| Compound | Symmetry | System | Method | Remark | Result |
|---|---|---|---|---|---|
| boron nitride | P-6m2 | 2D form, 1L | rev-vdW-DF2 | - | hole effective mass (harmonic mean over directions) 0.649 m₀ |
| Al8InScY2N12 | Cm | - | PBEsol | - | hole effective mass (harmonic mean over directions) 1.509 m₀; mixing energy relative to YScAl4N6 and YInAl4N6 in the Cm structure -1.539 meV per atom |
| ZrHfBr7Cl | P1 | - | PBE+D3(BJ) | doubtful | hole effective mass (harmonic mean over directions) 1.458 m₀ |
| HfZrGe2O8 | Cm | - | PBEsol | doubtful | hole effective mass (harmonic mean over directions) 2.385 m₀ |
| WTeMoO9 | P3m1 | - | r2SCAN | doubtful | hole effective mass (harmonic mean over directions) 1.531 m₀ |
| In2Na10Se7S | Pm | - | PBEsol | - | hole effective mass (harmonic mean over directions) 0.486 m₀; mixing energy relative to Na5InS4 and Na5InSe4 in the P21/m structure -0.364 meV per atom |
| ZrHf2SSe5 | Cm | - | r2SCAN+D3(BJ) | - | hole effective mass (harmonic mean over directions) 0.603 m₀ |
| TiHf2S6 | C2/m | - | rSCAN | - | hole effective mass (harmonic mean over directions) 0.687 m₀ |
| AlY3O6 | Cmc21 | - | mBJ | doubtful | hole effective mass (harmonic mean over directions) 1.957 m₀ |
| MoSeTe | R3m | - | PBEsol | - | hole effective mass (harmonic mean over directions) 1.058 m₀ |
| monoclinic GaTe | C2/m | sheet, 1 layer | GLLB-SC | - | hole effective mass (harmonic mean over directions) 0.363 m₀ |
| Al2Ga2InP2As3 | Pm | - | r2SCAN | - | hole effective mass (harmonic mean over directions) 0.252 m₀ |
| MoWSe4 | Pmma | 2D form, 1L | LDA | - | hole effective mass (harmonic mean over directions) 0.516 m₀ |
| Al2In3As4P | P1 | - | PBEsol | - | hole effective mass (harmonic mean over directions) 0.110 m₀ |
| In4BrClI2 | Cm | - | PBE | doubtful | hole effective mass (harmonic mean over directions) 0.271 m₀ |
| PtSnZr2S8 | C2/m | - | GFN1-xTB (tight binding) | doubtful: it relaxed to a cell whose proportions differ from the given one's by over 8% | hole effective mass (harmonic mean over directions) 0.962 m₀; G_Hill 24.06 GPa; E_VRH 62.60 GPa; highest Γ-point phonon frequency of the simulation cell 434.7 cm⁻¹; Poisson's ratio (Hill) 0.301 |